| formula | case | theory | remark | local density of states at the Fermi energy in cation plane 1 [per eV per cation] | local density of states at the Fermi energy in cation plane 2 [per eV per cation] | local density of states at the Fermi energy in cation plane 3 [per eV per cation] | local density of states at the Fermi energy in cation plane 4 [per eV per cation] | local density of states at the Fermi energy in cation plane 5 [per eV per cation] | local density of states at the Fermi energy in cation plane 6 [per eV per cation] |
|---|---|---|---|---|---|---|---|---|---|
| a shorted capacitor of tetragonal (P4mm) PbTiO3 (001) between RuO2-ended SrRuO3(001) electrodes | 17 cation planes thick, ending in PbO, cubic perovskite SrRuO3 strained to fit the film, abrupt single-domain model, with Sr in place of all the outermost cations at its top interface, polarized toward the top interface, planes counted from the interface that the polarization points away from | r²SCAN+rVV10 | not checked against measurements | 0.034 | 0.012 | 0.0015 | 0.00046 | 3.6e-05 | 1.9e-05 |